{"compound": "MgCd2ZnO4", "space_group": "No. 160", "method": "LDA", "remark": "doubtful: the gap is so narrow that the bands may be inverted", "reciprocal of the direction-averaged inverse hole effective mass [mₑ]": 0.185}